Calculated properties

With PBEsol, we obtain for ordered Sn0.25Si0.75O2 (No. 47) (+2% (001) biaxial strain, out-of-plane dimension fixed) a mean electron mass of 0.31 electron masses.
With r²SCAN, we obtain for CoNi7Ge4Si4 (No. 6) a lattice constant a of 5.183 Å, a lattice constant b of 3.373 Å, a lattice constant c of 11.47 Å, a density of 7.226 g/cm³, a mean distance to the nearest neighbour of 2.290 Å and a β of the conventional cell of 90.00 °.
With PBE+D3(BJ), we obtain for InB3N2P2 (No. 156) a density of 4.040 g/cm³, a mean distance to the nearest neighbour of 1.869 Å, a lattice constant a of 2.643 Å, a lattice constant c of 16.12 Å and a mean distance from the In site to its 6 nearest neighbours of 2.643 Å.
With PBE, we obtain for zirconium germanate (No. 65) a hole mass (harmonic mean over directions) of 1.779 m_e, a shear modulus (Hill average) of 102.3 GPa, a Young's modulus (Hill average) of 261.8 GPa, a Poisson's ratio (Hill average) of 0.280 and a longitudinal speed of sound in a polycrystal of 7.801 km/s.